r2SCAN predicts that Ca$_2$RuTcO$_6$(100) surface (P2$_1$/c) has a surface energy of 1.41 J/m². r2SCAN predicts that Ca$_3$La$_{12}$Ni$_5$N$_{15}$(001) surface (P2) has a surface energy of 0.93 J/m².